First-principles data

At the LAK on r2SCAN geometries level, a Zn atom (bonded to 4 O; 2.89 Å from the defect) at an O vacancy holding one H (charge -1; as H on metal; the missing O was bonded to 2 In, 1 Ga and 1 Zn; nearest metals In at 1.7 Å, Ga at 1.8 Å, Zn at 2.3 Å, In at 2.5 Å and Zn at 3.8 Å) in a-In–Ga–Zn–O with cation ratio In:Ga:Zn = 4:1:1 (remark: such values missed their lab check; a learned potential made the glass; metals trap two of the electrons, and in HSE06 such forms are almost never as stable as charge +1) shows a quadrupole coupling C_Q of ⁶⁷Zn of -23.5 MHz.

According to HSE06 on r2SCAN geometries, a Zn atom (bonded to 4 O; 3.41 Å from the defect) at interstitial H (charge -1; as H on metal; nearest metals Zn at 1.6 Å, In at 2.0 Å, In at 2.7 Å, Zn at 2.7 Å and Zn at 2.8 Å) in amorphous In-Zn-O with In:Zn = 1:1 (remark: such values missed their lab check; a learned potential made the glass; usually not the lowest form at this charge; includes a lasting rearrangement of the glass) has a quadrupole coupling C_Q of ⁶⁷Zn of 13.8 MHz.